Simulation summary

With HSE12s, we obtain for a 2D slab of VSCl (space group C2/m) (number of layers: 2) (remark: doubtful: this k-mesh is coarse for a metal) an ionization energy of 7.1 eV.

Calculations on a substitutional tantalum impurity at the aluminum site in ScAlO₃ perovskite (25% Ta doping) with HSE06 yield a lattice constant a of 5.437 Å, a lattice constant b of 7.184 Å, a lattice constant c of 4.993 Å, a mean distance from the doped site to its 6 nearest neighbours of 2.054 Å and a change in volume per atom of 5.301 %.

With vdW-DF3-opt2, we obtain for Zn₆S₅Te (space group C2) (remark: doubtful: it includes the strain energy of another functional's geometry) a formation energy of -0.8 eV/atom.

With MACE-MPA-0 (machine-learned potential), we obtain for a substitutional molybdenum impurity at the tungsten site in Co₂WSi₃ (space group P-4m2) (1 out of 4) a substitution energy of -0.2 eV.